DFT results

Au4 Cu2 Hf1 Zn4 Zr1 in C2/m
functional: r2SCAN
average nearest-neighbor distance around Zr (CN = 14): 3.013 Å
average nearest-neighbor distance around Hf (CN = 14): 2.980 Å

Se6 Sn1 Ti1 Zr1 in R3
functional: r2SCAN
remark: doubtful: it includes the strain energy of another functional's geometry
formation energy: -1.04 eV/atom

calcium selenide in P6<sub>3</sub>/mmc
functional: PBEsol
total (electronic + ionic) dielectric constant: 8.0
observed: CaSe (Fm-3m): static permittivity 7.8

In6 N4 P1 Sb1 in P3m1
functional: HSE06
remark: doubtful: it includes the strain energy of another functional's geometry
formation energy: 0.12 eV/atom

CoBiS in Pmn21, +0.75% biaxial strain in the (010) plane
functional: SevenNet-l3i5 (machine-learned potential)
remark: without LO-TO splitting
top zone-centre optical mode: 274 cm-1

Al2 Cu1 Pt2 in P3m1
functional: HSE12s
calculated VBM–CBM gap: 0.00 eV

CuGa2AsS2 in I-4m2, -2% uniaxial strain along [100]
functional: r2SCAN
lowest zone-centre optic mode frequency (negative when imaginary): 72.89 cm-1

HfRu2Ga in Immm
functional: r2SCAN
V/N: 15.1 Å3/atom

Zn2AlBiO6 in R3
functional: PBEsol
formation energy: -1.62 eV/atom

tialite (aluminum titanate), -1.2% uniaxial strain parallel to [010]
functional: PBEsol
V/N: 10.1 Å3/atom

As5 Bi2 Sb1 Ti4 in Pm
functional: r2SCAN
density: 7.903 g cm⁻³
mean distance to the closest neighbouring atom: 2.691 Å
a: 6.345 Å
b: 5.762 Å
c lattice constant: 6.356 Å
β (conventional cell): 91.33 degrees

O1 P1 Y1 Zn1 in R-3m
functional: HSE06
calculated lowest direct band-gap energy E<sub>dir</sub>: 2.080 eV

In3Ga2P3Sb2 in R3m, +3% uniaxial strain along [1-100]
functional: r2SCAN
mean strain normal to the load axis: -0.793 %

Ag1 Cu3 K4 in Pmm2
functional: r2SCAN+SOC
V/N: 32.6 Å3/atom

Cu2 S1 Si1 Te3 Zn1 in Cm
functional: PBEsol
V/N: 23.6 Å3/atom

Au3BiTe4 in C2/m, on the lattice of Ag3BiTe4
functional: PBEsol
calculated VBM–CBM gap: 0.00 eV

Mo1 Se6 Sn1 Ta1 in P3m1
functional: PBEsol+DMFT
largest long-lived d-shell local moment in the paramagnetic state: 0.372 μ_B
maximum short-time (τ = 0) d-shell moment: 1.912 μ_B
effective mass enhancement: 1.111

Ba1 Bi1 Br1 Sr1 in R-3m
functional: PBEsol
V/N: 40.6 Å3/atom

In1 Pt3 Sb1 in P-6m2
functional: PBEsol
remark: without LO-TO splitting
top zone-centre optical mode: 209 cm-1

Co1 Cu1 Pd8 in Cmmm
functional: r2SCAN
a: 3.915 Å
b: 18.67 Å
c lattice constant: 3.917 Å
density: 11.30 g cm⁻³
mean distance to the closest neighbouring atom: 2.663 Å
d<sub>min</sub>(Pd–first shell): 2.593 Å

Al1 La1 Lu1 O6 Y1 in R3
functional: HSE06+BSE
remark: doubtful
E<sub>B</sub> of the lowest-lying direct exciton: 0.602 eV
lowest dipole-allowed exciton energy: 5.571 eV
refractive index at 589 nm including excitonic effects: 2.104

I2 Pt1 Te1 in P2<sub>1</sub>/m
functional: r2SCAN+rVV10
V/N: 32.9 Å3/atom

F1 I2 Y1 in P6<sub>3</sub>/mmc
functional: vdW-DF3-opt1
remark: without LO-TO splitting
top zone-centre optical mode: 290 cm-1

Cu2 La1 Y1 in Fm-3m
functional: r2SCAN
V/N: 22.6 Å3/atom

As3 In4 N1 in R3m, (0001) plane strained biaxially by -1.6%
functional: HSE06
V/N: 24.4 Å3/atom

KAlO2 in Pna21
functional: LDA
remark: doubtful: it includes the strain energy of another functional's geometry
formation energy: -2.90 eV/atom
observed: KAlO2 (Pbca): formation enthalpy -1141 kJ/mol (298 K)

Hf3TiN3 in R3m
functional: PBEsol
formation energy: -1.59 eV/atom

barium disilicide in P4<sub>3</sub>32, (001) plane strained biaxially by -1.2%
functional: r2SCAN
energy relative to the unstrained structure: 2.359 meV atom⁻¹
mean in-plane stress σ<sub>∥</sub> (positive = tensile): -1.250 GPa

C1 Nb1 V1 in P4/nmm
functional: r2SCAN
ρ × λ parallel to the c axis: 18.95 10⁻¹⁶ Ω m²

MgZnO2 in I41/amd, at 2.5 GPa
functional: vdW-DF3-opt1
V/N: 9.4 Å3/atom

Ca1 Ge3 S4 in Pm, +2.4% equibiaxial strain in (010), other strain components zero
functional: r2SCANh
calculated VBM–CBM gap: 1.25 eV

ordered AlP<sub>0.4</sub>As<sub>0.6</sub> in I-4m2
functional: WC
calculated lowest direct band-gap energy E<sub>dir</sub>: 1.406 eV